| compound | symmetry | theory | remark | mean electron effective mass [electron masses] |
|---|---|---|---|---|
| TaVNb2O10 | Pm | PBEsol | doubtful | 1.73 |